First-principles data

Formula; Symmetry; Case; Method; Result
SrCoP2O7; P2_1/c, #14; absolute temperature 600 K; r2SCAN+U; "κL 1.5 W/mK; isotopically pure κph 1.5 W/mK; lattice thermal conductivity including grain-boundary scattering (100 nm grains) 1.3 W/mK; lattice thermal diffusivity 0.53 mm²/s; heat capacity at constant volume (Cv) 2.83 MJ/(m³ K); anharmonic phonon linewidth as a percentage of phonon frequency (weighted by heat capacity) 4.4"
Mg2VN3; Cmc2_1, #36; absolute temperature 300 K; r2SCAN; "phonon thermal conductivity along the a axis 30 W/mK; κL,b 36 W/mK; κL,c 38 W/mK"
Sr2OI2; Ibam, #72; absolute temperature 300 K; r2SCAN+rVV10; "κL 0.97 W/mK; isotopically pure κph 0.97 W/mK; lattice thermal conductivity including grain-boundary scattering (100 nm grains) 0.87 W/mK; lattice thermal diffusivity 0.78 mm²/s; heat capacity at constant volume (Cv) 1.25 MJ/(m³ K); anharmonic phonon linewidth as a percentage of phonon frequency (weighted by heat capacity) 4.2"
BiSc2IrO8; Cmmm, #65; absolute temperature 300 K; r2SCAN; "κL 19 W/mK; isotopically pure κph 19 W/mK; lattice thermal conductivity including grain-boundary scattering (100 nm grains) 10 W/mK; lattice thermal diffusivity 7.2 mm²/s; heat capacity at constant volume (Cv) 2.59 MJ/(m³ K); anharmonic phonon linewidth as a percentage of phonon frequency (weighted by heat capacity) 1.2"